DFT results

orthorhombic silver indium sulfide, phosphorus interstitial (P_i) / the study of a defect in DD-RSH-CAM (with r2SCAN's lattice and size correction) / DD-RSH-CAM donor transition level below the conduction band minimum: 1.18 eV / defect acceptor ionization energy EA − EV from DD-RSH-CAM: 1.86 eV / distance of the deepest charge transition level from the closer band edge, calculated with DD-RSH-CAM: 1.04 eV
2H-SiC (P63mc), interstitial P / the study of a defect in DD-RSH-CAM (with r2SCAN's lattice and size correction) / DD-RSH-CAM donor transition level below the conduction band minimum: 1.55 eV / defect acceptor ionization energy EA − EV from DD-RSH-CAM: 2.31 eV / distance of the deepest charge transition level from the closer band edge, calculated with DD-RSH-CAM: 1.55 eV
AsGeSe (No. 52), sodium interstitial (Na_i) / the study of a defect in DD-RSH-CAM (with r2SCAN+rVV10's lattice and size correction) / DD-RSH-CAM donor transition level below the conduction band minimum: 0.27 eV / defect acceptor ionization energy EA − EV from DD-RSH-CAM: 2.29 eV / distance of the deepest charge transition level from the closer band edge, calculated with DD-RSH-CAM: 0.27 eV
MgCdSi2P4 (I-4), interstitial H / the study of a defect in DD-RSH-CAM (with r2SCAN's lattice and size correction) / DD-RSH-CAM donor transition level below the conduction band minimum: 0.54 eV / defect acceptor ionization energy EA − EV from DD-RSH-CAM: 1.67 eV / distance of the deepest charge transition level from the closer band edge, calculated with DD-RSH-CAM: 0.54 eV / DD-RSH-CAM formation energy of H_i⁺ at the VBM referenced to H2 gas: 0.23 eV
CsDy5S8 (No. 12), dysprosium vacancy (V_Dy) / the study of a defect in DD-RSH-CAM (with r2SCAN+rVV10's lattice and size correction) (remark: 4f levels left out) / DD-RSH-CAM donor transition level below the conduction band minimum: 1.89 eV / defect acceptor ionization energy EA − EV from DD-RSH-CAM: 1.75 eV / distance of the deepest charge transition level from the closer band edge, calculated with DD-RSH-CAM: 1.75 eV
ordered Hg0.2Cd0.8S (No. 160), oxygen interstitial (O_i) / the study of a defect in DD-RSH-CAM (with r2SCAN+rVV10's lattice and size correction) / DD-RSH-CAM donor transition level below the conduction band minimum: 1.04 eV / distance of the deepest charge transition level from the closer band edge, calculated with DD-RSH-CAM: 0.98 eV
K2SnP2 (Ibam), interstitial Zn / the study of a defect in DD-RSH-CAM (with r2SCAN+rVV10's lattice and size correction) / DD-RSH-CAM donor transition level below the conduction band minimum: 1.00 eV / defect acceptor ionization energy EA − EV from DD-RSH-CAM: 2.17 eV / distance of the deepest charge transition level from the closer band edge, calculated with DD-RSH-CAM: 1.27 eV
S12A7 (No. 82), beryllium interstitial (Be_i) / the study of a defect in DD-RSH-CAM (in r2SCAN's lattice) / DD-RSH-CAM donor transition level below the conduction band minimum: 0.69 eV / distance of the deepest charge transition level from the closer band edge, calculated with DD-RSH-CAM: 0.98 eV
Mg2CdSeS2 (Cmc21), interstitial H / the study of a defect in DD-RSH-CAM (with r2SCAN+rVV10's lattice and size correction) / DD-RSH-CAM donor transition level below the conduction band minimum: 1.33 eV / defect acceptor ionization energy EA − EV from DD-RSH-CAM: 2.95 eV / distance of the deepest charge transition level from the closer band edge, calculated with DD-RSH-CAM: 1.33 eV / DD-RSH-CAM formation energy of H_i⁺ at the VBM referenced to H2 gas: -0.67 eV
Ag2ZnSiTe4 (I-4), interstitial Be / the study of a defect in DD-RSH-CAM (with r2SCAN+rVV10's lattice and size correction) / DD-RSH-CAM donor transition level below the conduction band minimum: 0.70 eV / distance of the deepest charge transition level from the closer band edge, calculated with DD-RSH-CAM: 0.70 eV
ordered Sb2Se2.625S0.375 (No. 2), carbon interstitial (C_i) / the study of a defect in DD-RSH-CAM (on r2SCAN+rVV10's structures) / DD-RSH-CAM donor transition level below the conduction band minimum: 0.74 eV / defect acceptor ionization energy EA − EV from DD-RSH-CAM: 0.83 eV / distance of the deepest charge transition level from the closer band edge, calculated with DD-RSH-CAM: 0.69 eV
β-indium monoselenide (No. 194), native selenium interstitial (Se_i) / the study of a defect in DD-RSH-CAM (with r2SCAN+rVV10's lattice and size correction) / DD-RSH-CAM donor transition level below the conduction band minimum: 1.48 eV / distance of the deepest charge transition level from the closer band edge, calculated with DD-RSH-CAM: 0.07 eV